Fe$_{2}$Ni$_{8}$Ge (No. 12) | HSE | calculated VBM–CBM gap 0.00 eV